Simulation summary

[BEEF-vdW] PdSn4 in C2/m: density of states within about 0.4 eV of the Fermi energy = 0.448 states/eV per atom
[GGA-PBEsol] Sc2HfIr9 intermetallic in P4/mmm, #123, neutral B at an interstitial site, periodic cell with 24 atoms: density of states within about 0.4 eV of the Fermi energy = 0.739 states/eV per atom
[DFT-LDA] CaFe2SiP in I4mm, neutral Si vacancy, 25-atom cell (remark: doubtful: the result may owe much to the strain of another method's geometry): density of states within about 0.4 eV of the Fermi energy = 0.807 states/eV per atom, spin polarisation in the vicinity of the Fermi level = -16.16 %, total magnetic moment per cell = 6.34 Bohr magnetons, maximum local spin moment = 1.759 Bohr magnetons
[HSE] La2Cu4Ge3As in P4mm: density of states within about 0.4 eV of the Fermi energy = 0.151 states/eV per atom
[r²SCAN] scandium monoselenide in P6_3/mmc, #194: density of states within about 0.4 eV of the Fermi energy = 0.632 states/eV per atom
[GGA-PBEsol] Ta5VSn2 intermetallic in P-4m2, #115: density of states within about 0.4 eV of the Fermi energy = 1.079 states/eV per atom
[r²SCAN-L] Mg7In2 in P-31m, neutral Mg-on-In antisite, 27-atom cell: density of states within about 0.4 eV of the Fermi energy = 0.395 states/eV per atom
[DFT-LDA] Ta3Sn in Pm-3n, V substituting for Sn, 1 in 8: density of states within about 0.4 eV of the Fermi energy = 0.965 states/eV per atom
[r²SCAN] hafnium zirconium vanadium nitride Hf2Zr2VN5 in R-3m, #166, B dopant on a N site (next to 3 Hf and 3 Zr), 1/20 substitution: density of states within about 0.4 eV of the Fermi energy = 0.388 states/eV per atom, spin polarisation in the vicinity of the Fermi level = 32.58 %, total magnetic moment per cell = 8.767 Bohr magnetons, maximum local spin moment = 1.921 Bohr magnetons
[HSE] Pd4CuIn intermetallic in C2/m, #12, neutral Cu monovacancy, periodic cell with 36 atoms: density of states within about 0.4 eV of the Fermi energy = 0.304 states/eV per atom
[LDA (VWN)] Nb2CuAl3 intermetallic in P6_3/mmc, #194, Pd dopant on a Cu site, with 25% palladium: density of states within about 0.4 eV of the Fermi energy = 0.394 states/eV per atom
[GGA-PBEsol] PdGa in P213, Sn substituting for Ga, 1 in 16: density of states within about 0.4 eV of the Fermi energy = 0.242 states/eV per atom
[rVV10] Sn3Ge2Se10 in P-3m1, Ga substituting for Sn (site 2 of 2), 1 in 9: density of states within about 0.4 eV of the Fermi energy = 0.413 states/eV per atom
[HSE] scandium nickel gallium germanide Sc2Ni4GaGe3 in P-4m2, #115, In dopant on a Ge site (4-fold site), 1/12 substitution: density of states within about 0.4 eV of the Fermi energy = 0.479 states/eV per atom
[GGA-PBEsol] Al2GaB2P3N2 in Imm2, #44: density of states within about 0.4 eV of the Fermi energy = 0.148 states/eV per atom
[BLYP] niobium subcarbide in P-3m1, #164: density of states within about 0.4 eV of the Fermi energy = 0.528 states/eV per atom
[HSE12] Ru3PtGa4 intermetallic in R-3m, #166, neutral Pt monovacancy, periodic cell with 32 atoms: density of states within about 0.4 eV of the Fermi energy = 0.214 states/eV per atom
[vdW-DF-cx] Ca3Ag2Zn intermetallic in Cmmm, #65, neutral Ag monovacancy, periodic cell with 24 atoms: density of states within about 0.4 eV of the Fermi energy = 0.722 states/eV per atom
[r²SCAN] Ag2CuAl2 in Imm2, neutral Cu-on-Ag antisite (next to 6 Ag, 2 Al and 4 Cu), 35-atom cell: density of states within about 0.4 eV of the Fermi energy = 0.295 states/eV per atom
[r²SCAN+SOC] CaY2HfAs4 in P2/m: density of states within about 0.4 eV of the Fermi energy = 0.127 states/eV per atom
[HSE] indium aluminum arsenide In3AlAs4 in R-3m, #166, neutral Al antisite on the As site (next to 6 In), periodic cell with 32 atoms: density of states within about 0.4 eV of the Fermi energy = 0.339 states/eV per atom
[r²SCAN+SOC] Ba6RhPd in C2/m, neutral Ba vacancy (site 1 of 2), 32-atom cell: density of states within about 0.4 eV of the Fermi energy = 0.779 states/eV per atom
[r²SCAN] NbHf4C2N3 in Cm, #8, Cl dopant on a C site (site 1 of 2), 1/6 substitution: density of states within about 0.4 eV of the Fermi energy = 0.311 states/eV per atom
[HISS] Ti2NbC2N in I4mm, neutral Ti vacancy (next to 5 C and 1 N), 30-atom cell: density of states within about 0.4 eV of the Fermi energy = 0.207 states/eV per atom